compound & symmetry & functional & volume [Å³/atom] \\
\hline
Cs4Rb6K4Si4Te3F24 & R-3m & DFT-r2SCAN & 23.7 \\